DFT results

Q: What does r²SCAN+rVV10 give for the ligand transfer F* + AlCl(CH3)2 → CH3* + AlFCl(CH3), which hands CH3 to a top La atom (originally bonded to 9 F; already with 1 CH3 in place of as many F) on LaF3 (0001) surface (1.33 nm² cell)?
A: The Bader charge on the reacting La atom in the transition state is 2.28 e, the Bader charge on the reacting F atom in the transition state is -0.88 e, the Bader charge on the reacting Al atom in the transition state is 2.44 e and the Bader charge on the reacting C atom in the transition state is -0.51 e.